Computed values

short-circuited TiN(111)/Al₀.₆₇Sc₀.₃₃N(0001)/TiN(111) capacitor with a wurtzite film and Ti-terminated electrodes, 8 cation planes thick, ordered alloy with zigzag chains of the rarer cation, at -1% biaxial strain, rock-salt TiN strained to fit the film, abrupt single-domain model by PBEsol with a finer k-mesh on r²SCAN+rVV10 geometries (remark: the same calculation in r2SCAN+rVV10 missed its lab check; the electrode is strained by up to 6.5%; includes any change in the interface's bonding) → change in the electron barrier on polarization switching (pointing away from the electrode minus toward it) -1.02 eV